DFT results

Compound; Space group; Case; Theory; Remark; Surface energy σ [J/m2]
(100)-oriented Nd2Ni2Al surface; Immm; 4.1 Å thin film; PBEsol; -; 1.21
(010)-oriented M'-GdTaO4 surface; -; 10.9 Å thin film; r2SCAN; doubtful: it includes the strain energy of another functional's geometry; 0.79
(010)-oriented ZrTi2SiO8 surface; Cmmm; 9.7 Å thin film; SevenNet-l3i5 (machine-learned potential); -; 0.60
(100)-oriented SrZn2InGa surface; I4mm; 6.6 Å thin film; PBEsol; -; 0.93
(100)-oriented ordered CdS0.4Se0.6 surface; C2; 4.7 Å thin film; PBEsol; -; 0.56
(110)-oriented Li2CaGe surface; Fm-3m; 9.3 Å thin film; PBEsol; -; 0.78
(100)-oriented NiBi4 surface; P4/nbm; 9.7 Å thin film; optB86b-vdW; doubtful: it includes the strain energy of another functional's geometry; 0.58
(110)-oriented V2MoAu surface; P4/mmm; 8.8 Å thin film; PBEsol; -; 2.24
SrSc4Zn5; P4/mmm; (110) surface, 4.8 Å film; r2SCAN; -; 1.18
(101)-oriented TaCo4Al5 surface; P4/mmm; 11.1 Å thin film; PBEsol; -; 2.96
Ti2InN; R-3m; (11-20) surface, 6.1 Å film; HSE06; doubtful: it includes the strain energy of another functional's geometry; 1.78
Zn2WO4; C2/c; (001) surface, 8.7 Å film; SOGGA; doubtful: it includes the strain energy of another functional's geometry; 0.85
(110)-oriented Zr4AgZn surface; P4/mmm; 9.2 Å thin film; r2SCAN; -; 1.78
La2C2O; C2/c; (010) surface, 8.6 Å film; HSE06; doubtful: it includes the strain energy of another functional's geometry; 0.75
FePt2; I41/amd; (001) surface, 17.2 Å film; LDA; doubtful: it includes the strain energy of another functional's geometry; 3.09
(11-20)-oriented AgIn3 surface; P-6m2; 9.7 Å thin film; r2SCAN+D3(BJ); doubtful: the cells may differ in a second way, such as a distortion that only some of them made, so their differences needn't come from the stated change; 0.49